r2SCAN+rVV10 predicts that the Rb2Cd2BrCl5(010) surface (space group Pmc21) (remark: perhaps lowered by a distortion) has a surface energy γ of 0.31 J/m2.
r2SCAN predicts that TaC (space group P63/mmc) has a bulk modulus B of 338 GPa. In the lab, TaC (Fm-3m) shows a bulk modulus of 330 GPa (298 K, isothermal).
r2SCAN predicts that the titanium chromium silicide Ti3Cr2Si3 (space group P63/mcm) has a cell volume per atom of 13.7 Å3/atom.
r2SCAN predicts that ordered In0.5Ga0.5As (space group Pna21) has a calculated energy gap of 0.49 eV. Experimentally, In0.5Ga0.5As (alloy, F-43m) has a band gap of 0.81 eV.
r2SCAN predicts that Ti4GeBi2 (space group I4/mcm) has a cell volume per atom of 19.9 Å3/atom.
r2SCAN gives the cobalt germanide Co3Ge (space group Cmcm) a site magnetic moment (max.) of 1.98 μ_B, a saturation magnetisation μ_0M_s of 1.08 T, an absolute DOS spin polarization at EF of 33 % and an energy of the lowest non-ferromagnetic order relative to the ferromagnetic state of 40 meV per magnetic atom.
r2SCAN gives the molybdenum platinum zinc nitride Mo6PtZn3N2 (space group R32) a net magnetization of 0.00 μB/atom.
r2SCAN predicts that intermetallic AcAl4 (space group Imma) has a current spin polarization P (majority minus minority) of 0.00 %, a lowest intraband plasma frequency over all polarization directions of 3.59 eV, a maximum plasma frequency over all directions of 5.39 eV, a resistivity × mean free path (ρλ) of 18.6 10⁻¹⁶ Ω m², a product of bulk resistivity and mean free path along the most favourable axis of 13.7 10⁻¹⁶ Ω m² and a resistivity–mean free path product along the least favorable axis of 23.8 10⁻¹⁶ Ω m².
PBEsol predicts that intermetallic TiWRe2 (space group Fm-3m) has a volumetric mass density of 16.84 g/cm^3, an energy relative to competing phases of -55 meV per atom and a density of states at the Fermi level of 0.34 per eV per atom.
r2SCAN predicts that the magnesium beryllium telluride Mg3BeTe4 (space group Pmn21) has a bulk modulus B of 42 GPa.
r2SCAN+U gives the calcium molybdenum oxide Ca2Mo3O8 (space group P-1) a bulk modulus B of 125 GPa.
r2SCAN+rVV10 gives intermetallic Hf4ZnPb2 (space group I4/mmm) a calculated energy gap of 0.00 eV.